First-principles data

Calculations on a 2D form of chromium ditelluride (+0.8% uniaxial strain along a shortest lattice vector) with PBEsol yield a magnetization M of 0.8 μ_B/atom. Measurements on Co (Fm-3m) find a saturation moment per atom of 1.7 μB (close-packed cubic). With PBE+SOC, we obtain for Co in Fm-3m a magnetization M of 1.6 μ_B/atom. Calculations on Co₃FeMnPd₃ in P4mm, No. 99 (+1.6% biaxial strain in the (001) plane, other dimensions held) with PBE yield a magnetization M of 1.6 μ_B/atom. Calculations on BrMnN in P-6m2, No. 187 with r2SCAN+rVV10 (remark: not the ground state) yield a magnetization M of 1.3 μ_B/atom.